DFT results

Cu3In2GaO6 in C2/m, no. 12 was studied in TPSSh, where its calculated band gap equals 1.3 eV.

Within PET-OMAD-S (machine-learned potential), ordered CdS0.25Se0.5Te0.25 in Pmm2, no. 25 is found to have a shear modulus (Hill average) of 14.76 GPa, a Young's modulus (Hill average) of 40.31 GPa, a Poisson's ratio (Hill average) of 0.366, a longitudinal speed of sound in a polycrystal of 3.542 km/s, a transverse speed of sound in a polycrystal of 1.630 km/s and an elastic Debye temperature of 178.6 K.

Within r2SCAN, Cs2K2H3Br in Pmmm, no. 47 is found to have a highest zone-centre vibration of the computed cell of 676.0 cm⁻¹.

TaVSn2 in I4mm (at 2 GPa) was studied in PBEsol, where its volume equals 20 Å³ per atom.

MnGaAl in P42/mmc, no. 131 was studied in HSE06, where its density of states within about 0.2 eV of the Fermi level equals 0.344 states/eV per atom, its spin polarisation near the Fermi level equals -11.44 % and its largest spin moment on one atom equals 3.628 μB.

Within HSEsol, SrSnTe2 in Cm, no. 8 is found to have a calculated smallest direct gap of 1.044 eV.

Within r2SCAN, LuTaSe4 in P2/c, no. 13 (-3% [010] uniaxial strain) is found to have a volume of 24 Å³ per atom.

Hg3S2Se in Immm, no. 71 was studied in HSE06, where its calculated band gap equals 0.0 eV.

Within PBEsol, BaMg4Sn2Si in P4/mmm, no. 123 is found to have an elastic constant C33 of 84.52 GPa, an elastic constant C44 of 32.80 GPa, a Poisson's ratio (Hill average) of 0.226, a longitudinal speed of sound in a polycrystal of 4.641 km/s, a transverse speed of sound in a polycrystal of 2.763 km/s and an elastic Debye temperature of 308.4 K.

Within r2SCAN+D3(BJ), GaSbSSe2 in P3m1 is found to have a volume of 23 Å³ per atom.

TiPSe in Immm, no. 71 (cell parameters taken from ZrPSe) was studied in PBEsol (remark: without LO-TO splitting), where its top optical phonon equals 275 cm⁻¹.

Within r2SCAN, Lu3GaC2F4 in Cm, no. 8 is found to have a calculated band gap of 1.4 eV.

double perovskite Ba2ScSbO6 was studied in r2SCAN (remark: without LO-TO splitting), where its top optical phonon equals 748 cm⁻¹.

TbY2Si6 in R-3m, no. 166 was studied in PET-OMat-S (machine-learned potential) (remark: not the ground state), where its elastic constant C44 equals 42.70 GPa and its Poisson's ratio (Hill average) equals 0.410.

Ga2AlNP2 in P3m1, no. 156 was studied in r2SCAN, where its volume equals 17 Å³ per atom.

Within r2SCAN, K3BiF6 in R3, no. 146 is found to have a static permittivity of 6.